formula, case, method, remark, "bond strength (BDE, 0 K) [eV]"
splitting of BaBr(g) into atomic barium and atomic bromine, -, PBE0-D3(BJ)//ωB97X-D3(BJ), not checked against measurements, 4.18
gas-phase dissociation Mo(CO)4(SMe2) → Mo(CO)3(SMe2) + CO, -, r2SCAN-D4//ωB97X-D3(BJ), not checked against measurements, 1.80
cleavage of the CBr–I bond in gas-phase CBrI, -, CCSD(T)//ωB97X-D3(BJ), not checked against measurements, 1.99
the gas-phase dissociation CH2Cl → CHCl + H, -, r2SCAN-D4//ωB97X-D3(BJ), not checked against measurements; a ground state's spin is unsure, 4.41
cleavage of the SbBr₂–H bond in gas-phase SbHBr₂, -, PBE0-D3(BJ)//ωB97X-D3(BJ), not checked against measurements, 2.47
the gas-phase dissociation ZnMe(OEt) → ZnMe + OEt, -, B2GP-PLYP-D3(BJ)//ωB97X-D3(BJ), not checked against measurements; a structure keeps a stray imaginary mode, 3.74
the gas-phase dissociation Ru(EtCp)(CO) → Ru(EtCp) + CO, -, PBE0-D3(BJ)//ωB97X-D3(BJ), not checked against measurements, 2.56
gas-phase dissociation SnF4(py) → SnF4 + pyridine, py: pyridine, B2GP-PLYP-D3(BJ)//ωB97X-D3(BJ), not checked against measurements, 1.35
gas-phase dissociation TiMeCl3 → TiMeCl2 + Cl, -, CCSD(T)//ωB97X-D3(BJ), not checked against measurements; some of this molecule's thresholds have a large triples correction, 4.33
gas-phase dissociation RhCp(C2Me2)(CO) → RhCp(C2Me2) + CO, C2Me2: 2-butyne, PBE0-D3(BJ)//ωB97X-D3(BJ), not checked against measurements, 1.37
gas-phase dissociation MoCp2Cl → MoCp2 + Cl, -, B2GP-PLYP-D3(BJ)//ωB97X-D3(BJ), not checked against measurements, 3.63
the gas-phase dissociation SnH3Cl → SnH3 + Cl, -, PBE0-D3(BJ)//ωB97X-D3(BJ), not checked against measurements, 3.92
cleavage of the WCl₅–Cl bond in gas-phase WCl₆, -, B2GP-PLYP-D3(BJ)//ωB97X-D3(BJ), not checked against measurements, 2.31
Mg(OAc) → Mg + OAc (gas phase), -, B2GP-PLYP-D3(BJ)//ωB97X-D3(BJ), not checked against measurements, 3.64
gas-phase dissociation WO2(NMe2) → WO2 + NMe2, -, r2SCAN-D4//ωB97X-D3(BJ), not checked against measurements, 4.25
gas-phase dissociation Si(iBu)Cl2 → SiCl2 + iBu, -, ωB97M-V//ωB97X-D3(BJ), not checked against measurements, 1.82
cleavage of the WOBr₂–Br bond in gas-phase WOBr₃, -, ωB97M-V//ωB97X-D3(BJ), not checked against measurements; a ground state's spin is unsure, 3.05
gas-phase dissociation Fe(CO)3(CNMe) → Fe(CO)3 + CNMe, CNMe: methyl isocyanide, ωB97M-V//ωB97X-D3(BJ), not checked against measurements; a ground state's spin is unsure, 1.53
gas-phase dissociation SiF3(dmp) → SiF3 + dmp, dmp: 3-dimethylaminopropyl, PBE0-D3(BJ)//ωB97X-D3(BJ), not checked against measurements, 4.22
gas-phase dissociation SeCl(NMe2) → Se(NMe2) + Cl, -, r2SCAN-D4//ωB97X-D3(BJ), not checked against measurements, 2.57
cleavage of the InH(AsH₃)–H bond in gas-phase InH₂(AsH₃), -, r2SCAN-D4//ωB97X-D3(BJ), not checked against measurements, 1.66
gas-phase dissociation GaMe(iPr) → Ga(iPr) + CH3, -, PBE0-D3(BJ)//ωB97X-D3(BJ), not checked against measurements, 1.50
cleavage of the CI₂–Cl bond in gas-phase CClI₂, -, PBE0-D3(BJ)//ωB97X-D3(BJ), not checked against measurements, 3.29
reaction AlH(OH)₂(g) → AlH(OH)(g) + OH(g), -, r2SCAN-D4//ωB97X-D3(BJ), not checked against measurements, 5.32
gas-phase dissociation (SiMeCl2)2 → CH3SiClSiCl2CH3 + Cl, "parent molecule: 1,1,2,2-tetrachloro-1,2-dimethyldisilane", r2SCAN-D4//ωB97X-D3(BJ), not checked against measurements, 4.61
the gas-phase dissociation ZnCl(Me-amd) → Zn(Me-amd) + Cl, "Me-amd: N,N'-dimethylacetamidinato", PBE0-D3(BJ)//ωB97X-D3(BJ), not checked against measurements, 4.62
loss of the allyl radical from gaseous Mg(C3H5), -, r2SCAN-D4//ωB97X-D3(BJ), not checked against measurements, 0.77
gas-phase dissociation EtCp → C5H4 (SMILES [C]1C=CC=C1) + C2H5, parent molecule: ethylcyclopentadienyl radical, r2SCAN-D4//ωB97X-D3(BJ), not checked against measurements, 4.10
cleavage of the NbFCl₃–F bond in gas-phase NbF₂Cl₃, -, B2GP-PLYP-D3(BJ)//ωB97X-D3(BJ), not checked against measurements, 4.79
gas-phase dissociation ZnEt(NCO) → ZnEt + NCO, -, r2SCAN-D4//ωB97X-D3(BJ), not checked against measurements, 4.40
gas-phase dissociation C5Me5 → C10H14 (SMILES C=C1C(C)=C(C)C(C)=C1C) + H, parent molecule: pentamethylcyclopentadienyl radical, ωB97M-V//ωB97X-D3(BJ), not checked against measurements, 2.22
the gas-phase dissociation PCl2(NHMe) → PCl2 + NHMe, -, CCSD(T)//ωB97X-D3(BJ), not checked against measurements, 3.34